Computed values

CsKSn2O3 (No. 166) was studied in r2SCAN+rVV10, where its formation energy from the elements equals -1.61 eV atom⁻¹.

orthorhombic perovskite PrRuO3 was studied in r2SCAN, where its formation energy from the elements equals -2.33 eV atom⁻¹.

Cr4InGaC2 (No. 187) was studied in r2SCAN, where its formation energy from the elements equals -0.05 eV atom⁻¹.

Within r2SCAN, InAl3(BO3)4 (R32) is found to have a formation energy from the elements of -2.78 eV atom⁻¹.

YHfRh (Pnma) was studied in r2SCAN, where its formation energy from the elements equals -0.67 eV atom⁻¹.

BaEu6H2Si3B6O26 (No. 183) was studied in r2SCAN, where its formation energy from the elements equals -2.92 eV atom⁻¹.

Sr2RhSb2 (No. 12) was studied in r2SCAN+rVV10, where its formation energy from the elements equals -0.94 eV atom⁻¹.

Within r2SCAN, Cs2NiH6 (Fm-3m) is found to have a formation energy from the elements of -0.27 eV atom⁻¹.

Sr3FeNb2O9 (No. 2) was studied in r2SCAN+U, where its formation energy from the elements equals -3.07 eV atom⁻¹.

MnRuPtZn (No. 216) was studied in r2SCAN, where its formation energy from the elements equals -0.36 eV atom⁻¹.

Within r2SCAN+U, SrFeTi(PO4)3 (R3c) is found to have a formation energy from the elements of -2.75 eV atom⁻¹.

Within r2SCAN, Ag5InF8 (No. 12) is found to have a formation energy from the elements of -1.60 eV atom⁻¹.